DFT results

Q: What does r2SCAN+rVV10 give for a shorted capacitor of wurtzite AlN (0001) between HfN(110) electrodes (8 cation planes thick, rock-salt HfN strained to fit the film, abrupt single-domain model, at the interface that the polarization points away from) (remark: not checked against measurements)?
A: The interfacial N–Hf contact density (N in the film, Hf in the electrode) is 13.2 per nm², the shortest contact distance between film N and electrode Hf atoms is 2.10 Å, the ⟨d⟩ of N(film)–Hf(electrode) contacts is 2.37 Å, the interfacial Al–Hf contact density (Al in the film, Hf in the electrode) is 19.2 per nm², the shortest contact distance between film Al and electrode Hf atoms is 2.72 Å and the ⟨d⟩ of Al(film)–Hf(electrode) contacts is 3.16 Å.